DFT results

Crystal & Space group & System & Theory & EA [eV] \\
\hline
TiSn$_4$S$_9$Se & Cm, #8 & two-dimensional crystal, 2-layer stack & rVV10 & 6.0 \\
GdCuO3 & Pnma & (100) surface, 6.2 Å film & r²SCAN & 5.5 \\
Li3As & P63/mmc & (0001) surface, 15.6 Å film & rev-vdW-DF2 & 2.2 \\
BeCN$_2$ & - & thin film exposing the (100) face, ~9 Å thick, indexed on the ordered crystal's axes, outermost C replaced by Ge & sX-LDA & 4.3 \\
In$_2$Ga$_3$As$_3$Sb$_2$ & Cm, #8 & (010) surface, 6.4 Å thick & r²SCAN & 4.5 \\
RbHg$_2$InTe$_4$ & I222, #23 & (010) surface, 4.4 Å thick & HISS+SOC & 3.1 \\
CsBrF6 & R-3m & (11-20) surface, 8.6 Å film & PBEsol+D3 & 4.4 \\
Sb$_2$SeTe$_2$ & P$\bar{1}$, #2 & two-dimensional crystal, 2-layer stack & rev-vdW-DF2 & 4.7 \\
Pb$_4$CdTe$_5$ & - & thin film exposing the (100) face, t$_{film}$ ≈ 8 Å, surface ∥ parent {322}_cubic & HISS & 4.1 \\
RbMgAgTe2 & I-4m2 & (100) surface, 11.2 Å film & HISS+SOC & 2.8 \\
Ga$_5$NP$_3$As & R3m, #160 & (11$\bar{2}$0) surface, 3.8 Å thick & HISS & 3.3 \\
InGa$_4$Sb$_5$ & I$\bar{4}$, #82 & (100) surface, 14.7 Å thick & HSE & 3.9 \\
KRhTe$_2$ & P$\bar{3}$m1, #164 & (10$\bar{1}$0) surface, 17.7 Å thick & LDA & 3.9 \\
scandium tantalate & Pmn2$_1$, #31 & (010) surface, 12.6 Å thick & r²SCAN & 2.8 \\
Li$_2$CaBr$_4$ & C2/m, #12 & (110) surface, 8.1 Å thick & r²SCAN & 2.1 \\
CrSbS3 & Pnma & (001) surface, 12.5 Å film & LDA & 4.4 \\